Simulation summary

monoclinic In₆Ga₂Bi (100) (space group C2/m), 9.6 Å film / r2SCAN meta-GGA (remark: doubtful) / DOS near EF (about ±0.2 eV) 0.394 states/eV per atom
SnTe3 (space group P4/nmm), (100) surface, 11.0 Å film / r2SCAN+SOC (remark: doubtful) / DOS near EF (about ±0.2 eV) 0.325 states/eV per atom
tetragonal LaNi₉In₂ (100) (space group P4/mbm), 8.2 Å film / HSE06 hybrid DFT / DOS near EF (about ±0.2 eV) 0.290 states/eV per atom / spin polarisation in the vicinity of the Fermi level 11.75 % / maximum local spin moment 0.937 μ_B
tetragonal Cr₈Co (110) (space group I4/mmm), 11.9 Å film / r2SCAN meta-GGA (remark: doubtful) / DOS near EF (about ±0.2 eV) 0.844 states/eV per atom / spin polarisation in the vicinity of the Fermi level 24.06 % / maximum local spin moment 2.638 μ_B
La₃Pd₆Zn₂Al, thin (101̄0)-oriented layer, about 10 Å thick (on the ordered crystal's own axes) / r2SCAN meta-GGA / DOS near EF (about ±0.2 eV) 0.542 states/eV per atom
Zr2O (space group P-3m1), (11-20) surface, 6.5 Å film / DFT-LDA / DOS near EF (about ±0.2 eV) 0.798 states/eV per atom
monoclinic MnFe₄PtNi₂ (010) (space group Cm), 4.1 Å film / DFT-LDA / DOS near EF (about ±0.2 eV) 1.067 states/eV per atom / spin polarisation in the vicinity of the Fermi level -42.14 % / maximum local spin moment 4.095 μ_B
rhombohedral Sc₂PAs (112̄0) (space group R3̄m), 9.4 Å film / r2SCAN+D3(BJ)+SOC / DOS near EF (about ±0.2 eV) 0.290 states/eV per atom